DFT results

- PdMgCa (Pnma), cell setting with b < a < c: r2SCAN lattice parameter a 7.342 Å, unit cell dimension b 4.300 Å, unit-cell edge length c 8.491 Å
- TlAuSb (Pna21), lattice parameters ordered b > a > c: r2SCAN (remark: without dispersion, so weakly bound layers or chains may lie too far apart) lattice parameter a 6.645 Å, unit cell dimension b 14.638 Å, unit-cell edge length c 6.615 Å